DFT results

Crystal	Symmetry	Case	Method	Remark	Result
hexagonal lanthanum oxide	P-3m1, no. 164	pair made of hydrogen at an interstitial site and a strontium-for-lanthanum substitution, charge -1, spin 1/2, about Cs symmetry, nucleus: Sr with 7 O at 2.44 to 2.87 Å and 1 H at 2.71 Å, part of the defect, 2.71 Å from the atom with the most spin	DD-PBE0 on HSE06 geometries	this charge is never the stable one	nuclear quadrupole coupling constant of ⁸⁷Sr 51.1 MHz; atomic spin population (Voronoi partitioning) -0.002 electrons
antiferrodistortive strontium titanate	-	iridium-for-titanium substitution, charge +1, spin 1, about C1 symmetry, nucleus: Sr with 12 O at 2.64 to 2.87 Å, 3.4 Å from the atom with the most spin	HSE06	some of the distortion may be the host's own; the sign means little, as η is near 1	nuclear quadrupole coupling constant of ⁸⁷Sr -7.51 MHz; η 0.90
AlN (aluminum nitride)	-	strontium-for-aluminum substitution, charge +1, spin 1, about Cs symmetry, nucleus: Sr with 5 N at 2.28 to 2.90 Å, part of the defect, 2.3 Å from the atom with the most spin	PBEsol on HSE06 geometries	-	nuclear quadrupole coupling constant of ⁸⁷Sr -69.7 MHz; atomic spin population (Voronoi partitioning) 0.106 electrons
HfZrO4	Pc	Sr on Hf's site next to W on Hf's site, polar orthorhombic phase, Hf and Zr in alternate (001) planes, charge +1, spin 1/2, about C1 symmetry, nucleus: Sr with 8 O at 2.31 to 3.04 Å, part of the defect, 2.32 Å from the atom with the most spin	DD-PBE0 on HSE06 geometries	this charge is never the stable one	nuclear quadrupole coupling constant of ⁸⁷Sr 30.2 MHz; atomic spin population (Voronoi partitioning) 0.021 electrons